DFT results

monoclinic HfO2 in P21/c, Nb on Hf's site next to Sn on Hf's site, charge 0, spin 1/2, about C1 symmetry, nucleus: Sn with 7 O at 2.03 to 2.36 Å, part of the defect, 3.4 Å from the atom with the most spin by r2SCAN on HSE06 geometries → Voronoi atomic spin population ρ 0.029 electrons